{"compound": "ZrCaTeO6", "space_group": "P312, trigonal", "method": "PET-MAD-S 1.6 (machine-learned potential)", "frequency of the lowest Γ-point optical mode (negative values denote imaginary frequencies) [1/cm]": 98.61, "orientation-averaged phonon thermal conductivity at 300 K [W/m-K]": 6.828, "lattice thermal conductivity κ_⊥ (normal to c) at 300 K [W/m-K]": 8.202, "κ_L along the c axis at 300 K [W/m-K]": 4.081, "orientation-averaged phonon thermal conductivity at 300 K for isotopically pure material [W/m-K]": 6.948}
{"compound": "zinc gallate (ZnGa2O4)", "space_group": "Imma, orthorhombic", "method": "HISS", "B_0 [GPa]": 223, "observed": "ZnGa2O4 (spinel, Fd-3m): bulk modulus 233 GPa"}
{"compound": "SrMg3Pd2", "space_group": "P6/mmm", "method": "TPSS", "mean density of states in a window of roughly ±0.2 eV centred on E_F [states/eV per atom]": 0.432}
{"compound": "Ca2Pt3Au3Al4", "space_group": "Cmmm", "method": "MS-PBEl", "formation energy from the elements [eV per atom]": -0.85}
{"compound": "Ga7P2As2Sb3", "space_group": "R3m, rhombohedral", "method": "r²SCAN+D3(BJ)-ATM", "formation energy from the elements [eV per atom]": -0.30}
{"compound": "IrNaF6", "space_group": "R-3, rhombohedral", "system": "under uniaxial strain of +3% in the [1-100] direction", "method": "DFT (r2SCAN)", "remark": "doubtful: two programs disagree under PBEsol", "V/N [Å³/atom]": 14.7}
{"compound": "BeNaAs", "space_group": "P-6m2, hexagonal", "method": "RPA@r²SCAN", "formation energy from the elements [eV per atom]": -0.53}
{"compound": "ScPd2ZnGa2", "space_group": "P-3m1", "method": "DFT (r2SCAN)", "V/N [Å³/atom]": 16.0}
{"compound": "Y2Si", "space_group": "I4/mcm, tetragonal", "method": "DFT (LDA)", "mean density of states in a window of roughly ±0.2 eV centred on E_F [states/eV per atom]": 1.593}
{"compound": "tantala (Ta2O5)", "space_group": "Pmmn, orthorhombic", "system": "uniaxial strain ∥ [001]: +2%, transverse dimensions constant", "method": "DFT (r2SCAN)", "strain energy [meV atom⁻¹]": 5.629, "uniaxial stress σ (positive in tension) [GPa]": 6.053}
{"compound": "CdHg4SeTe4", "space_group": "R3m, rhombohedral", "method": "PET-OMAD-S (machine-learned potential)", "frequency of the lowest Γ-point optical mode (negative values denote imaginary frequencies) [1/cm]": 14.10}
{"compound": "PbAg2BeO4", "space_group": "I-4, tetragonal", "method": "rSCAN", "remark": "doubtful: it includes the strain energy of another functional's geometry", "formation energy from the elements [eV per atom]": -1.07}